## interstitial O near the interface of amorphous Al2O3 on bixbyite In2O3(001), 0.4 Å into the amorphous Al2O3 from interface 2, bonded to 2 Al + 1 In at charge +2, bonded to 4 Al at charge -2
HISS results
remark: one site in one model; shallow levels aren't counted; the defect moves or rebonds away from this site; its depth differs with its charge; a lower state of another sort isn't counted
stable charge with the Fermi level at the VBM of bixbyite In2O3: 2 e
stable charge with the Fermi level at the CBM of bixbyite In2O3: -2 e